DFT (PBEsol) run on 2H-GaSb, at 2 GPa finished: enthalpy difference with respect to the R-3m structure = -204.6 meV per atom
RPBE+D3 run on monoclinic Sb2Te3 (No. 15), at 2 GPa (remark: doubtful: it includes the strain energy of another functional's geometry) finished: enthalpy difference with respect to the R-3m structure = 107.5 meV per atom
RPBE run on hexagonal Co3Ta (No. 194), at 5 GPa (remark: doubtful: it includes the strain energy of another functional's geometry) finished: enthalpy difference with respect to the R-3m structure = 11.81 meV per atom
DFT (PBE) run on cubic ordered Mg0.75Zn0.25S (No. 221), at 6 GPa (remark: doubtful: it includes the strain energy of another functional's geometry) finished: enthalpy difference with respect to the R-3m structure = -1.87 meV per atom
DFT (PBEsol) run on trigonal ordered Ga0.5Al0.5N (No. 156), at 12 GPa finished: enthalpy difference with respect to the R-3m structure = -140.9 meV per atom
rSCAN run on orthorhombic ordered Hf0.5Ti0.5Se2 (No. 65), at 6 GPa (remark: doubtful: it includes the strain energy of another functional's geometry) finished: enthalpy difference with respect to the R-3m structure = -157.1 meV per atom